Simulation summary

Q: What does r²SCAN give for Bi$_3$Hg$_4$K (P4/mmm, no. 123)?
A: The volume is 32.6 Å³/atom.

Q: What does vdW-DF-C09 give for the V$_{O}^{×}$ defect (site 6 of 8) in CaLa$_3$O$_{12}$Ti$_4$ (Pm, no. 6) (supercell size: 40 atoms, reference: pure elements) (remark: doubtful: it includes the strain energy of another functional's geometry)?
A: The formation energy is 6.84 eV.

Q: What does r²SCAN give for TiNiSi2 (P4/nmm)?
A: The volume is 13.2 Å³/atom.

Q: What does HSE06 give for Mg2Cd4Se5Te (Cm)?
A: The volume is 29.2 Å³/atom.

Q: What does r2SCAN+rVV10 give for Br$_6$InScTl$_2$ (R3, no. 146)?
A: The computed widest gap near the Fermi level is 2.705 eV and the computed gap between filled and empty levels is 2.705 eV.

Task: estimate the r²SCAN result for Ga$_2$Sc$_3$Zn$_7$ (C2/m, no. 12).
Answer: density of states within about 0.4 eV of the Fermi level 0.572 states/eV per atom

Q: What does r²SCAN give for CoPt$_4$ (I4/m, no. 87)?
A: The volume is 14.7 Å³/atom.

Task: estimate the GGA-PBEsol result for the V$_{Ge}^{×}$ defect (site 2 of 2) in GeSi$_3$ (P3m1, no. 156) (cell size N$_{atoms}$ = 32).
Answer: mean outward shift of the defect site's first shell of neighbours -0.196 Å and largest shift of a host atom 0.275 Å